Computed values

formula  system  method  remark  result
bare hexagonal La₂O₃(0001) surface  Cl atom (bonded to Hf, and to La of the surface; one of 2 alike) of intact adsorbed HfCl4, surface concentration Γ = 0.83 nm⁻²  PBEsol ΔSCF on r2SCAN+rVV10 geometries  its lab check passed, but had no case like this; a little less sure, as it converged slowly  core-level Cl 2p3/2 binding energy (from the vacuum level of the adsorbate-free surface, calibrated to one measured line) 203.45 eV
Ti₃AlC–monoclinic HfO₂–Ti₃AlC junction with all three layers (001)-oriented  added Cl atom (bonded to 1 Ti at 2.43 Å and 3 Hf at 2.43 to 2.95 Å; 2.2 Å into the monoclinic HfO2(001) from the electrode's outer plane) at Cl on O's site (2.2 Å into the monoclinic HfO2(001) from the electrode's outer plane) in a stack  LAK ΔSCF on r2SCAN geometries  atoms' shifts narrowly missed their lab check; one small model of the interface; the stack's own moments are left out; the oxide's binding energies are probably too high  core-level Cl 2p3/2 binding energy (from the Fermi level, calibrated to one measured line) 200.40 eV
(010) β-Ga₂O₃ hydroxylated to 5.8 bridging and 5.8 terminal OH/nm²  Cl atom (in Cl3Zr; bonded to Zr; accepting an H bond from O) of the adsorbed product of the step O-H* + ZrCl4 → O-ZrCl3* + HCl, surface concentration Γ = 0.73 nm⁻²  HSE06 ΔSCF on r2SCAN+rVV10 geometries  its lab check passed, but had no case like this; the product may have lower forms  core-level Cl 2p3/2 binding energy (from the vacuum level of the adsorbate-free surface, calibrated to one measured line) 203.92 eV
AlN(0001) with three OH and one H₂O per four outermost Al atoms, one on each  Cl atom (bonded to B; accepting 2 H bonds from O; one of 3 alike) of intact adsorbed BCl3, surface concentration Γ = 1.00 nm⁻²  PBEsol ΔSCF on r2SCAN+rVV10 geometries  its lab check passed, but had no case like this; the slab has an unscreened polarization field; the surface is metastable, as it has a lower form; the slab's own field lowers the top's lines by roughly 0.55 eV against the substrate's; a bond of the surface opens  core-level Cl 2p3/2 binding energy (from the vacuum level of the adsorbate-free surface, calibrated to one measured line) 203.90 eV
OH-terminated m-ZrO₂(1̄11) (4.5 bridging OH nm⁻²)  Cl atom (in Cl2Hf; bonded to Hf) of the adsorbed product of the step O-H* + O-HfCl3* → (O)2HfCl2* + HCl (earlier: HfCl4 binds at O-H and loses Cl as HCl), surface concentration Γ = 0.75 nm⁻²  HSE06 ΔSCF on r2SCAN+rVV10 geometries  its lab check passed, but had no case like this; the product may have lower forms  core-level Cl 2p3/2 binding energy (from the vacuum level of the adsorbate-free surface, calibrated to one measured line) 202.74 eV
Si(100)-2×1 surface saturated with H–Si–Si–OH dimers, all oriented the same way within a row  Cl atom (in Cl4Si2; bonded to Si; one of 4 alike) of the adsorbed product of the step O-H* + O-Si(SiCl3)Cl2* → (O)2Si(SiCl3)Cl* + HCl (earlier: Si2Cl6 binds at O-H and loses Cl as HCl; SiCl3 = trichlorosilyl), surface concentration Γ = 0.85 nm⁻²  HSE06 ΔSCF on r2SCAN+rVV10 geometries  its lab check passed, but had no case like this; the surface is metastable, as it has a lower form; the product may have lower forms  core-level Cl 2p3/2 binding energy (from the vacuum level of the adsorbate-free surface, calibrated to one measured line) 204.84 eV
α-cristobalite SiO2(101) with 4.9 single silanols per nm²  Cl atom (in ClHOSb; bonded to Sb) of the adsorbed product of the step O-SbCl2* + H2O → O-SbCl(OH)* + HCl (earlier: SbCl3 binds at O-H and loses Cl as HCl), coverage 0.61 per nm²  HSE06 ΔSCF on r2SCAN+rVV10 geometries  its lab check passed, but had no case like this; the product may have lower forms; less sure, as electrons probably drifted into a level that the hole pulls down  core-level Cl 2p3/2 binding energy (from the vacuum level of the adsorbate-free surface, calibrated to one measured line) 204.96 eV
clean m-HfO₂(1̄11)  Cl atom (bonded to Al, and to Hf of the surface; one of 2 alike) of intact adsorbed AlCl3, surface concentration Γ = 0.76 nm⁻²  HSE06 ΔSCF on r2SCAN+rVV10 geometries  its lab check passed, but had no case like this  core-level Cl 2p3/2 binding energy (from the vacuum level of the adsorbate-free surface, calibrated to one measured line) 204.55 eV
bare Ta(110) slab  Cl atom (bonded to 3 Ta of the surface; one of 2 alike) of reacted SiHCl3 (split into ClSi (on Ta), H (on Ta) and 2 × Cl (on Ta)), surface concentration Γ = 0.81 nm⁻²  RPBE ΔSCF on r2SCAN+rVV10 geometries  its lab check passed, but had no case like this; other products may be lower  core-level Cl 2p3/2 binding energy (from the Fermi level, calibrated to one measured line) 199.66 eV
hydroxylated α-Al₂O₃(11̄02) (4.1 terminal OH/nm², 4.1 bridging OH/nm²)  Cl atom (bonded to Hf; accepting an H bond from O; one of 2 alike) of intact adsorbed HfCl4, surface concentration Γ = 0.82 nm⁻²  PBEsol ΔSCF on r2SCAN+rVV10 geometries  its lab check passed, but had no case like this; a bond of the surface opens  core-level Cl 2p3/2 binding energy (from the vacuum level of the adsorbate-free surface, calibrated to one measured line) 202.89 eV
fluorinated wurtzite ZnO(10-10), with 11.9 F per nm²  Cl atom (bonded to 2 Zn of the surface) of reacted SiHCl3 (split into Cl2HSi (on O) and Cl (on Zn)), coverage 0.75 per nm²  r2SCAN ΔSCF on r2SCAN+rVV10 geometries  its lab check passed, but had no case like this; the surface is metastable, as it has a lower form; other products may be lower  core-level Cl 2p3/2 binding energy (from the vacuum level of the adsorbate-free surface, calibrated to one measured line) 205.64 eV
structurally distorted (100)-oriented cubic TaN with a bare surface  Cl atom (bonded to Ta of the surface) of reacted SiH3Cl (split into SiH2 (on N and Ta), H (on Ta) and Cl (on Ta)), surface concentration Γ = 0.65 nm⁻²  r2SCAN ΔSCF on r2SCAN+rVV10 geometries  its lab check passed, but had no case like this; the thin slab distorts; the surface is metastable, as it has a lower form; the slab is probably too thin, so it may be 0.4 eV off; other products may be lower  core-level Cl 2p3/2 binding energy (from the Fermi level, calibrated to one measured line) 198.41 eV
clean Si₀.₅Ge₀.₅(100)-p(2×2) with buckled dimers  Cl atom (in Cl3Ti; bonded to Ti, and to Si of the surface; one of 2 alike) of reacted TiCl4 (split into Cl3Ti (on Ge and Si) and Cl (on Si)), surface concentration Γ = 0.82 nm⁻²  PBEsol ΔSCF on r2SCAN+rVV10 geometries  its lab check passed, but had no case like this; one random arrangement of the alloy; other products may be lower  core-level Cl 2p3/2 binding energy (from the vacuum level of the adsorbate-free surface, calibrated to one measured line) 204.47 eV
pristine bixbyite-type In₂O₃(111)  Cl atom (in Cl3Hf; bonded to Hf, and to In of the surface; one of 2 alike) of reacted HfCl4 (split into Cl3Hf (on In and O) and Cl (on In)), surface concentration Γ = 0.56 nm⁻²  PBEsol ΔSCF on r2SCAN+rVV10 geometries  its lab check passed, but had no case like this; other products may be lower  core-level Cl 2p3/2 binding energy (from the vacuum level of the adsorbate-free surface, calibrated to one measured line) 203.83 eV
bare (101̄0) β-Si₃N₄  Cl atom (in AlCl; bonded to Al) of reacted AlCl3 (split into AlCl (on N) and 2 × Cl (on Si)), surface concentration Γ = 0.76 nm⁻²  PBEsol ΔSCF on r2SCAN+rVV10 geometries  its lab check passed, but had no case like this; other products may be lower  core-level Cl 2p3/2 binding energy (from the vacuum level of the adsorbate-free surface, calibrated to one measured line) 205.11 eV
bare Pt(111) slab  Cl atom (bonded to 3 Pt of the surface) of the adsorbed product of the step TaCl5 → TaCl4* + Cl*, surface concentration Γ = 0.94 nm⁻²  PBEsol ΔSCF on r2SCAN+rVV10 geometries  its lab check passed, but had no case like this; the program warned about the relaxation's electronic state; the product may have lower forms  core-level Cl 2p3/2 binding energy (from the Fermi level, calibrated to one measured line) 198.54 eV
clean C54-TiSi₂(001) slab  Cl atom (in Cl3Mo; bonded to Mo, and to Ti of the surface; one of 2 alike) of reacted MoCl5 (split into Cl3Mo (on Si and Ti) and 2 × Cl (on Ti)), surface concentration Γ = 0.64 nm⁻²  r2SCAN ΔSCF on r2SCAN+rVV10 geometries  its lab check passed, but had no case like this; the thin slab distorts; the surface is metastable, as it has a lower form; may be in another magnetic state; other products may be lower  core-level Cl 2p3/2 binding energy (from the Fermi level, calibrated to one measured line) 198.61 eV
clean NiSi(010) (Pnma setting, b the shortest axis)  Cl atom (bonded to Ge) of intact adsorbed GeCl4, surface concentration Γ = 0.89 nm⁻²  RPBE ΔSCF on r2SCAN+rVV10 geometries  its lab check passed, but had no case like this; the thin slab distorts; the surface is metastable, as it has a lower form; partly dissociated, with a bond stretched by over 18%; at best metastable, as a reacted form is lower; a charge-transfer final state, so the main line may lie higher  core-level Cl 2p3/2 binding energy (from the Fermi level, calibrated to one measured line) 198.65 eV
clean Cu₂O(111)  Cl atom (in Cl3Si; bonded to Si, and to Cu of the surface) of reacted SiCl4 (split into Cl3Si (on Cu and O) and Cl (on Cu)), surface concentration Γ = 0.81 nm⁻²  r2SCAN ΔSCF on r2SCAN+rVV10 geometries  its lab check passed, but had no case like this; another termination may be more stable; the surface is metastable, as it has a lower form; includes a rearrangement of the slab; other products may be lower; less sure, as electrons probably drifted into a level that the hole pulls down  core-level Cl 2p3/2 binding energy (from the vacuum level of the adsorbate-free surface, calibrated to one measured line) 205.88 eV
bare W(110)  Cl atom (bonded to 3 W of the surface; one of 2 alike) of the adsorbed product of the step WCl4* → WCl3* + Cl* (earlier: WCl5 dissociates at its bond to Cl), coverage 0.88 per nm²  r2SCAN ΔSCF on r2SCAN+rVV10 geometries  its lab check passed, but had no case like this; the product may have lower forms  core-level Cl 2p3/2 binding energy (from the Fermi level, calibrated to one measured line) 199.59 eV
bare Al(111) slab  Cl atom (bonded to Ta; Cl-Ta 2.43 Å) of intact adsorbed TaCl5, surface concentration Γ = 0.91 nm⁻²  r2SCAN ΔSCF on r2SCAN+rVV10 geometries  its lab check passed, but had no case like this  core-level Cl 2p3/2 binding energy (from the Fermi level, calibrated to one measured line) 198.15 eV
HfO2/SiO2 on Si0.5Ge0.5(001) strained to Si  added Cl atom (bonded to 1 Si at 2.07 Å; 0.4 Å into the amorphous SiO2 from the Si0.5Ge0.5/SiO2 interface at the channel's upper face) at a Si dangling bond (backed by one Ge, one O and one Si) with added Cl (charge 0; 0.2 Å into the Si0.5Ge0.5 from the Si0.5Ge0.5/SiO2 interface at the channel's upper face) in a stack  HSE06 ΔSCF  atoms' shifts narrowly missed their lab check; one small model of the interface; the alloy is an ordered stand-in  core-level Cl 2p3/2 binding energy (from the valence band maximum of Si0.5Ge0.5, calibrated to one measured line) 198.96 eV